First-principles data

In-Ga-Zn oxide (amorphous, 4:1:1 metal atomic ratio), O atom (neighbours Ga at 1.89 Å (which has 4 O), Ga at 1.89 Å (4 O), In at 2.27 Å (5 O), In at 2.28 Å (6 O); 2.49 Å from the defect) at an O vacancy (charge +2; the missing O was bonded to 3 In and 1 Ga; nearest metals Ga at 2.3 Å, In at 2.6 Å, In at 2.6 Å, In at 2.6 Å and Zn at 2.7 Å), convolved with a 1 eV broadening function, energies calibrated on the observed peak of ZnO by r2SCAN with a full core hole (remark: not checked against measurements; a learned potential made the glass) → peak cross-section of the O K-edge absorption (1st of 2 peaks) 1.13 Mb, peak cross-section of the O K-edge absorption (2nd of 2 peaks) 1.05 Mb
amorphous oxide of Ga and Zn in the atomic ratio 2:1, O atom (neighbours Ga at 1.82 Å (which has 4 O), Ga at 1.95 Å (5 O), Zn at 1.98 Å (4 O)), no defects, quench #4, broadening = 1 eV, energy calibrated to expt. ZnO peak by r2SCAN with half a core hole (remark: not checked against measurements; a learned potential made the glass) → peak cross-section of the O K-edge absorption (1st of 3 peaks) 1.08 Mb, peak cross-section of the O K-edge absorption (2nd of 3 peaks) 1.04 Mb, peak cross-section of the O K-edge absorption (3rd of 3 peaks) 0.57 Mb
amorphous InGaZnO4 (cooled at 3 K/ps), O atom (neighbours Ga at 1.87 Å (which has 4 O), Zn at 2.09 Å (4 O), In at 2.15 Å (5 O), In at 2.27 Å (6 O); 2.25 Å from the defect) at an O vacancy (charge +2; the missing O was bonded to 2 In, 1 Ga and 1 Zn; nearest metals In at 2.0 Å, Zn at 2.1 Å, Ga at 2.3 Å, In at 2.8 Å and In at 2.8 Å), 1 eV broadening, energy scale calibrated to ZnO's measured peak by LAK with a full core hole on r2SCAN geometries (remark: not checked against measurements; a learned potential made the glass; includes a lasting rearrangement of the glass) → peak cross-section of the O K-edge absorption (1st of 2 peaks) 1.01 Mb, peak cross-section of the O K-edge absorption (2nd of 2 peaks) 0.90 Mb
amorphous oxide of Ga and Zn in the atomic ratio 1:5, O atom (neighbours Ga at 1.84 Å (which has 4 O), Zn at 1.99 Å (5 O), Zn at 1.99 Å (4 O), Zn at 2.11 Å (5 O)), no defects, quench #3, broadening = 1 eV, energy calibrated to expt. ZnO peak by r2SCAN with a full core hole (remark: not checked against measurements; a learned potential made the glass) → peak cross-section of the O K-edge absorption (1st of 2 peaks) 1.08 Mb, peak cross-section of the O K-edge absorption (2nd of 2 peaks) 0.64 Mb
amorphous In-Ga oxide (In:Ga = 1:5), O atom (neighbours Ga at 1.80 Å (which has 4 O), Ga at 1.90 Å (5 O), In at 2.18 Å (6 O)), defect-free, quenched sample 4, 1 eV broadening, energy scale calibrated to ZnO's measured peak by r2SCAN with a full core hole (remark: not checked against measurements; a learned potential made the glass) → peak cross-section of the O K-edge absorption (1st of 2 peaks) 1.34 Mb, peak cross-section of the O K-edge absorption (2nd of 2 peaks) 0.55 Mb
In-Ga-Zn oxide (amorphous, 3:1:1 metal atomic ratio), O atom (neighbours Ga at 1.87 Å (which has 4 O), In at 2.09 Å (5 O), In at 2.16 Å (5 O)), no defects, quench #6, broadening = 1 eV, energy calibrated to expt. ZnO peak by LAK with a full core hole on r2SCAN geometries (remark: not checked against measurements; a learned potential made the glass) → peak cross-section of the O K-edge absorption (1st of 4 peaks) 1.04 Mb, peak cross-section of the O K-edge absorption (2nd of 4 peaks) 0.88 Mb, peak cross-section of the O K-edge absorption (3rd of 4 peaks) 0.48 Mb, peak cross-section of the O K-edge absorption (4th of 4 peaks) 0.43 Mb
amorphous oxide of Ga and Zn in the atomic ratio 5:1, O atom (neighbours Ga at 1.91 Å (which has 4 O), Zn at 2.03 Å (4 O), Ga at 2.13 Å (5 O), Ga at 2.21 Å (5 O); 3.1 Å from the defect) at an O vacancy (charge +2; the missing O was bonded to 2 Ga and 1 Zn; nearest metals Zn at 2.2 Å, Ga at 2.4 Å, Ga at 2.9 Å, Zn at 3.3 Å and Ga at 3.3 Å), convolved with a 1 eV broadening function, energies calibrated on the observed peak of ZnO by LAK with a full core hole on r2SCAN geometries (remark: not checked against measurements; a learned potential made the glass; includes a lasting rearrangement of the glass) → peak cross-section of the O K-edge absorption (1st of 3 peaks) 1.52 Mb, peak cross-section of the O K-edge absorption (2nd of 3 peaks) 0.65 Mb, peak cross-section of the O K-edge absorption (3rd of 3 peaks) 0.64 Mb
In-Ga-Zn oxide (amorphous, 2:1:1 metal atomic ratio), O atom (neighbours Ga at 1.86 Å (which has 4 O), Zn at 2.04 Å (5 O), In at 2.18 Å (6 O), In at 2.46 Å (6 O)), no defects, quench #7, broadening = 1 eV, energy calibrated to expt. ZnO peak by LAK with a full core hole on r2SCAN geometries (remark: not checked against measurements; a learned potential made the glass) → peak cross-section of the O K-edge absorption (the only peak) 1.05 Mb
amorphous oxide of In and Zn in the atomic ratio 5:1, O atom (neighbours In at 2.17 Å (which has 6 O), In at 2.19 Å (5 O), In at 2.25 Å (5 O), In at 2.41 Å (6 O); 1.79 Å from the defect) at an O vacancy (charge +2; the missing O was bonded to 4 In; nearest metals In at 2.1 Å, In at 2.2 Å, In at 2.3 Å, In at 2.3 Å and In at 3.4 Å), convolved with a 1 eV broadening function, energies calibrated on the observed peak of ZnO by r2SCAN with a full core hole (remark: not checked against measurements; a learned potential made the glass; includes a lasting rearrangement of the glass) → peak cross-section of the O K-edge absorption (1st of 2 peaks) 1.24 Mb, peak cross-section of the O K-edge absorption (2nd of 2 peaks) 0.71 Mb
amorphous oxide of In and Ga in the atomic ratio 1:2, O atom (neighbours Ga at 1.83 Å (which has 4 O), In at 2.08 Å (5 O), In at 2.20 Å (6 O)), no defects, quench #3, broadening = 1 eV, energy calibrated to expt. ZnO peak by r2SCAN with a full core hole (remark: not checked against measurements; a learned potential made the glass) → peak cross-section of the O K-edge absorption (1st of 2 peaks) 0.88 Mb, peak cross-section of the O K-edge absorption (2nd of 2 peaks) 1.16 Mb
amorphous In-Ga-Zn oxide (In:Ga:Zn = 1:4:1), O atom (of a hydroxyl; neighbours Zn at 2.01 Å (which has 4 O), In at 2.27 Å (5 O), In at 2.62 Å (7 O); H at 0.970 Å; 0.97 Å from the defect) at interstitial H (charge +1; as a hydroxyl; nearest metals Zn at 2.4 Å, In at 2.7 Å, In at 2.8 Å, Zn at 2.9 Å and Ga at 3.2 Å), 1 eV broadening, energy scale calibrated to ZnO's measured peak by r2SCAN with half a core hole (remark: not checked against measurements; a learned potential made the glass) → peak cross-section of the O K-edge absorption (1st of 2 peaks) 1.30 Mb, peak cross-section of the O K-edge absorption (2nd of 2 peaks) 1.02 Mb
In-Ga-Zn oxide (amorphous, 2:1:3 metal atomic ratio), O atom (neighbours Zn at 2.01 Å (which has 4 O), Zn at 2.04 Å (5 O), In at 2.12 Å (5 O), In at 2.15 Å (5 O); 2.12 Å from the defect) at an O vacancy (charge +2; the missing O was bonded to 1 In, 1 Ga and 2 Zn; nearest metals Zn at 1.8 Å, In at 2.1 Å, Zn at 2.5 Å, Ga at 2.7 Å and Zn at 3.1 Å), convolved with a 1 eV broadening function, energies calibrated on the observed peak of ZnO by r2SCAN with a full core hole (remark: not checked against measurements; a learned potential made the glass; includes a lasting rearrangement of the glass) → peak cross-section of the O K-edge absorption (1st of 5 peaks) 0.82 Mb, peak cross-section of the O K-edge absorption (2nd of 5 peaks) 0.97 Mb, peak cross-section of the O K-edge absorption (3rd of 5 peaks) 0.51 Mb, peak cross-section of the O K-edge absorption (4th of 5 peaks) 0.62 Mb, peak cross-section of the O K-edge absorption (5th of 5 peaks) 0.49 Mb